α-cristobalite SiO2(101) with 4.9 single silanols per nm², reaction O-H* + O-SiH3* → (O)2SiH2* + H2 (later ligand exchange; following O-H* + SiH3(NiPr2) → O-SiH3* + HNiPr2; the grafted Si is bonded to one O of the surface), 1.63 nm² cell by HSE06-D3(BJ)//r2SCAN+rVV10 with a CCSD(T) cluster correction (remark: r2SCAN+rVV10 missed its lab check on barriers) => E$_{a}$ 1.89 eV, activation barrier for the reverse reaction, starting from the adsorbed products 2.62 eV